Simulation summary

compound  case  theory  remark  result
Ti-doped polar orthorhombic Hf$_{0.25}$Zr$_{0.75}$O$_{2}$ (Pca2₁) with Ti on 3.12% of cation sites  stress-free, one quasi-random Zr24Hf7TiO64 cell  r2SCAN+rVV10  -  volume per cation site 33.57 Å³; mean polar displacement of the anions from their fluorite sites 0.285 Å
polar o-Hf$_{0.5}$Zr$_{0.5}$O$_{2}$ co-doped on the cation sublattice with Ge (3.12%) and Ti (3.12%)  stress-free, one quasi-random Hf15Zr15GeTiO64 cell, lowest unconstrained path found for polarization reversal in 32 formula units  r2SCAN+rVV10  the saddle is unconfirmed  volume per cation site (at the transition state) 33.49 Å³; calculated band gap (at the transition state) 3.70 eV
terbium-doped HfO$_{2}$ in the polar Pca2_1 phase, Tb on 6.25% of cation sites with compensating V_O on 1.56% of O sites  stress-free, one quasi-random Hf30Tb2O63 cell  r2SCAN+rVV10  -  volume per cation site 33.53 Å³; mean polar displacement of the anions from their fluorite sites 0.274 Å
polar orthorhombic (Pca21) ZrO2 with Be on 3.12% of the cation sites and compensating vacancies on 1.56% of the O sites  clamped to the polar phase's (001) plane at -2% biaxial strain, in its own lowest orientation, one quasi-random Zr31BeO63 cell  r2SCAN+rVV10  -  volume per cation site 33.82 Å³; mean in-plane stress (positive if tensile) -0.3 GPa
wurtzite-type Zn$_{0.67}$Mg$_{0.33}$O containing Al at 4.17% of cation sites and charge-balancing cation vacancies at 2.08% of cation sites  stress-free, one quasi-random Zn29Mg16Al2O48 cell, uniform polarization reversal through the layered hexagonal structure  r2SCAN+rVV10  -  volume per cation site (at the transition state) 22.36 Å³; c/a ratio (at the transition state) 1.351; calculated band gap (at the transition state) 2.09 eV
zinc-blende phase of AlN in which silicon substitutes for 8.33% of the cations and carbon for 8.33% of the anions  stress-free, one quasi-random Al44Si4C4N44 cell  r2SCAN+rVV10  -  volume per cation site 20.80 Å³
erbium-doped HfO$_{2}$ in the polar Pca2_1 phase, Er on 6.25% of cation sites with compensating V_O on 1.56% of O sites  (111) film at +2% biaxial strain, one quasi-random Hf30Er2O63 cell, uniform polarization reversal with the polar and spacer layers swapping roles  r2SCAN+rVV10  another path to the same state is lower; 4f levels left out  volume per cation site (at the transition state) 35.60 Å³; calculated band gap (at the transition state) 4.01 eV
(Ca, Hf)-codoped w-GaN with Ca on 8.33% and Hf on 8.33% of cation sites  (0001) film at +2% biaxial strain, one quasi-random Ga40Ca4Hf4N48 cell, lowest unconstrained path found for polarization reversal in 48 formula units  r2SCAN+rVV10  -  volume per cation site (at the transition state) 24.89 Å³; c/a ratio (at the transition state) 1.560; calculated band gap (at the transition state) 1.84 eV
(In, La)-codoped w-AlN with In on 16.7% and La on 16.7% of cation sites  stress-free, one quasi-random Al32In8La8N48 cell  r2SCAN+rVV10  -  volume per cation site 25.18 Å³; c/a ratio 1.601; mean internal parameter u 0.3820
rock salt Al0.67Sc0.33N with As on 2.08% of the anion sites  stress-free, one quasi-random Al32Sc16N47As cell  r2SCAN+rVV10  -  volume per cation site 19.13 Å³
polar o-Hf$_{0.5}$Zr$_{0.5}$O$_{2}$ co-doped on the cation sublattice with Sc (6.25%) and W (3.12%)  stress-free, one quasi-random Zr15Hf14Sc2WO64 cell, uniform polarization reversal with the polar and spacer layers swapping roles  r2SCAN+rVV10  another path to the same state is lower  volume per cation site (at the transition state) 35.54 Å³; calculated band gap (at the transition state) 3.36 eV
thulium-doped ZrO$_{2}$ in the polar Pca2_1 phase, Tm on 6.25% of cation sites with compensating V_O on 1.56% of O sites  stress-free, one quasi-random Zr30Tm2O63 cell, uniform polarization reversal through the tetragonal structure  r2SCAN+rVV10  4f levels left out  volume per cation site (at the transition state) 34.17 Å³; calculated band gap (at the transition state) 4.11 eV
Zn-substituted BeO in the layered hexagonal phase, kept flat, with Zn at 33.3% cation-site occupancy  stress-free, one quasi-random Be32Zn16O48 cell  r2SCAN+rVV10  -  volume per cation site 17.95 Å³; c/a ratio 1.702
polar orthorhombic (Pca21) Hf0.5Zr0.5O2 with Sc on 12.5% of the cation sites and compensating vacancies on 3.12% of the O sites  (111) film at -2% biaxial strain, one quasi-random Hf14Zr14Sc4O62 cell, lowest unconstrained path found for polarization reversal in 32 formula units  r2SCAN+rVV10  the polar phase is strongly distorted  volume per cation site (at the transition state) 32.95 Å³; calculated band gap (at the transition state) 4.23 eV
zinc blende GaN with Be on 16.7% of the cation sites and Ge on 16.7% of the cation sites  stress-free, one quasi-random Ga32Be8Ge8N48 cell  r2SCAN+rVV10  -  volume per cation site 21.25 Å³
thulium-doped Hf$_{0.5}$Zr$_{0.5}$O$_{2}$ in the polar Pca2_1 phase, Tm on 12.5% of cation sites with compensating V_O on 3.12% of O sites  stress-free, one quasi-random Hf14Zr14Tm4O62 cell  r2SCAN+rVV10  -  volume per cation site 34.07 Å³; mean polar displacement of the anions from their fluorite sites 0.235 Å
Pca21 La:HfO$_{2}$ (12.5% La on the cation sublattice, 3.12% compensating V_O on the O sublattice, dopants filling adjacent (001) cation planes in sequence)  stress-free, Hf28La4O62 cell, uniform polarization reversal through the tetragonal structure  r2SCAN+rVV10  the polar phase is strongly distorted; the tetragonal structure is no minimum here, so the path may pass by others  volume per cation site (at the transition state) 34.90 Å³; calculated band gap (at the transition state) 3.60 eV
Si-doped polar orthorhombic Hf$_{0.25}$Zr$_{0.75}$O$_{2}$ (Pca2₁) with Si on 6.25% of cation sites  stress-free, one quasi-random Zr23Hf7Si2O64 cell, uniform polarization reversal with the polar and spacer layers swapping roles  r2SCAN+rVV10  a more distorted form of the stress-free polar phase is lower  volume per cation site (at the transition state) 33.62 Å³; calculated band gap (at the transition state) 4.63 eV
polar o-ZrO$_{2}$ co-doped on the cation sublattice with Ba (6.25%) and Ta (12.5%)  stress-free, one quasi-random Zr26Ta4Ba2O64 cell  r2SCAN+rVV10  -  volume per cation site 34.49 Å³; mean polar displacement of the anions from their fluorite sites 0.299 Å
La-doped layered hexagonal ZnO with charge-compensating cation vacancies (La on 8.33%, vacancies on 4.17% of cation sites), layers held flat  stress-free, one quasi-random Zn42La4O48 cell  r2SCAN+rVV10  -  volume per cation site 23.49 Å³; c/a ratio 1.330
polar orthorhombic (Pca21) Hf0.25Zr0.75O2 with Si on 3.12% of the cation sites  stress-free, one quasi-random Zr24Hf7SiO64 cell, uniform polarization reversal with oxygen crossing the cation planes, through Pbcm  r2SCAN+rVV10  -  volume per cation site (at the transition state) 32.89 Å³; calculated band gap (at the transition state) 4.34 eV
thulium-doped Hf$_{0.5}$Zr$_{0.5}$O$_{2}$ in the polar Pca2_1 phase, Tm on 6.25% of cation sites with compensating V_O on 1.56% of O sites  stress-free, one quasi-random Hf15Zr15Tm2O63 cell, uniform polarization reversal with the polar and spacer layers swapping roles  r2SCAN+rVV10  the band's highest image may be no saddle; 4f levels left out  volume per cation site (at the transition state) 33.77 Å³; calculated band gap (at the transition state) 4.14 eV
Sr-Sn co-doped h-BN-like GaN (16.7% Sr, 16.7% Sn of cation sites), constrained to be planar  stress-free, one quasi-random Ga32Sr8Sn8N48 cell  r2SCAN+rVV10  -  volume per cation site 26.18 Å³; c/a ratio 1.400
Pca2₁ ZrO$_{2}$  (101) film at -1% biaxial strain, uniform polarization reversal through the tetragonal structure  r2SCAN+rVV10  -  volume per cation site (at the transition state) 33.66 Å³; calculated band gap (at the transition state) 4.79 eV